Simulation summary

Bi3TeSe2 [P-3m1] (-3% biaxial strain in the (0001) plane) was studied in PBE+D3(BJ), where its εzz (z normal to the (0001) plane) equals 3.626 %.

Zr3STe5 [#156] (biaxially strained by -3% in the (0001) plane) was studied in PBE+D3(BJ), where its εzz (z normal to the (0001) plane) equals 1.706 %.

Within DFT-PBE, AlIn3O6 [#146] (biaxially strained by +1.6% in the (0001) plane) is found to have an εzz (z normal to the (0001) plane) of -1.329 %.

In4Ga4SSe7 [#156] (biaxially strained by -1.5% in the (0001) plane) was studied in r2SCAN+D3(BJ), where its εzz (z normal to the (0001) plane) equals 0.902 %.